{"formula": "Ag₃In₂Sn₂", "sg": "C2/m, no. 12", "xc": "r2SCAN", "density of states within about 0.2 eV of the Fermi energy [states/eV per atom]": 0.313}
{"formula": "FeCo₅Al₄", "case": "(110) thin film, about 8 Å thick, with gallium in place of the outermost aluminum", "xc": "LDA", "density of states within about 0.2 eV of the Fermi energy [states/eV per atom]": 0.738, "spin polarization near EF [%]": -13.23, "maximum site-projected spin moment [μ_B]": 2.688}
{"formula": "La₂NiGa₆ (311)", "sg": "Fm-3m, no. 225", "case": "t_film = 10.6 Å", "xc": "HSE06", "density of states within about 0.2 eV of the Fermi energy [states/eV per atom]": 0.305}
{"formula": "Mo₄Rh₅Zn (101)", "sg": "P4/mmm, no. 123", "case": "t_film = 5.4 Å", "xc": "PBEsol", "density of states within about 0.2 eV of the Fermi energy [states/eV per atom]": 0.965}
{"formula": "Cr2Rh5", "sg": "C2/c", "case": "(001) surface, 10.1 Å film", "xc": "PBEsol", "density of states within about 0.2 eV of the Fermi energy [states/eV per atom]": 1.254, "spin polarization near EF [%]": 10.53, "maximum site-projected spin moment [μ_B]": 2.278}
{"formula": "Co2Ga2Sn", "sg": "P-3m1", "case": "(0001) surface, 14.6 Å film", "xc": "r2SCAN", "density of states within about 0.2 eV of the Fermi energy [states/eV per atom]": 0.742}
{"formula": "Ti₂Ge (100)", "sg": "P4/nmm, no. 129", "case": "t_film = 11.0 Å", "xc": "r2SCAN", "density of states within about 0.2 eV of the Fermi energy [states/eV per atom]": 1.198}
{"formula": "Cd₂SSe", "sg": "Pmmn, no. 59", "xc": "LDA", "density of states within about 0.2 eV of the Fermi energy [states/eV per atom]": 0.258}